Calculated properties

Task: estimate the PBEsol at r2SCAN's lattice result for a defect pair of carbon replacing boron and beryllium replacing boron in c-BN (charge state 0, Cs symmetry).
Answer: interatomic distance d_C–N from the defect C, averaged over 4 adjacent N atoms 1.501 Å and interatomic distance d_Be–N from the defect Be, averaged over 4 adjacent N atoms 1.651 Å